Computed values

* molybdenum platinum silicide (MoPt2Si3) in Pmc21, no. 26: r²SCAN+SOC average DOS within approximately ±0.4 eV of the Fermi level 0.193 states/eV per atom
* WHfS2Te2 in P3m1, no. 156, Bi dopant on a Te site (next to 3 W), sublattice concentration 1/8: rVV10 average DOS within approximately ±0.4 eV of the Fermi level 0.570 states/eV per atom
* zirconium aluminum oxide (Zr10Al6O) in P-31m, no. 162, neutral Zr vacancy (site 3 of 3), cell size N_atoms = 34: GGA-PBE average DOS within approximately ±0.4 eV of the Fermi level 0.902 states/eV per atom
* rhenium molybdenum oxide (Re3MoO12) in P4/mmm, no. 123: AM05 average DOS within approximately ±0.4 eV of the Fermi level 0.203 states/eV per atom
* Li2RhPtGa4 intermetallic in R-3m, no. 166, +2% biaxial strain in the (0001) plane ({111} of the parent cubic lattice): r²SCAN average DOS within approximately ±0.4 eV of the Fermi level 0.316 states/eV per atom
* lead cadmium tin telluride (PbCdSnTe3) in P3m1, no. 156, neutral Te vacancy (next to 3 Pb and 3 Sn), cell size N_atoms = 24: GGA-PBEsol average DOS within approximately ±0.4 eV of the Fermi level 0.298 states/eV per atom
* Nb3W2C2N3 in P3m1, no. 156, B dopant on a C site (site 1 of 2), doped with 25% boron: GGA-PBEsol average DOS within approximately ±0.4 eV of the Fermi level 0.257 states/eV per atom
* niobium titanium vanadium selenide (Nb2TiVSe8) in C2/m, no. 12: r²SCAN average DOS within approximately ±0.4 eV of the Fermi level 0.439 states/eV per atom, spin polarisation of the electronic states near the Fermi level 52.73 %, highest spin moment of any atom 1.814 μ_B
* TaAlB4 in Pmmm, Pb substituting for Al, 1 in 4: SCAN average DOS within approximately ±0.4 eV of the Fermi level 0.232 states/eV per atom
* hcp Y in P63/mmc, Zr substituting for Y, 1 in 36: GGA-PBEsol average DOS within approximately ±0.4 eV of the Fermi level 1.633 states/eV per atom
* MgIn2Sn intermetallic in Cmmm, no. 65: GGA-PBEsol (remark: doubtful) average DOS within approximately ±0.4 eV of the Fermi level 0.398 states/eV per atom
* TaSiC2 in P63mc, neutral C vacancy (next to 1 Si and 3 Ta), 32-atom cell: r²SCAN average DOS within approximately ±0.4 eV of the Fermi level 0.307 states/eV per atom
* titanium antimonide (Ti3Sb) in Pm-3n, no. 223, P dopant on a Sb site, doped with 25% phosphorus: optB88-vdW average DOS within approximately ±0.4 eV of the Fermi level 1.268 states/eV per atom
* Ca2Y2CAs2 in P-6m2, no. 187: r²SCAN (remark: doubtful: the average over energy may be far from the value at the Fermi level itself, and can even change the other way) average DOS within approximately ±0.4 eV of the Fermi level 0.098 states/eV per atom
* W2Nb2AsP3 in Fmm2: r²SCAN+SOC average DOS within approximately ±0.4 eV of the Fermi level 0.374 states/eV per atom
* gallium vanadium nitride (Ga3V3N8) in P-6, no. 174, O dopant on a N site (next to 3 V), sublattice concentration 1/16: AM05 (remark: doubtful) average DOS within approximately ±0.4 eV of the Fermi level 0.256 states/eV per atom